DFT results

## m-HfO2, H in an interstitial position paired with Hf-site Sn (H(i)–Sn(Hf)), net spin 0 μB at charge -1 and 1 μB at charge -2, in a metastable form at charge -2
DD-r2SCAN + one-dimensional multiphonon theory with HSE06 coupling results
remark: one charge is never the lowest (negative U); the pair isn't bound at some charges; from an extrapolated curve; such values missed their lab check badly, and real capture can be far faster
direct MPE electron capture cross section at 300 K (initial charge -1): 1.5e-16 cm²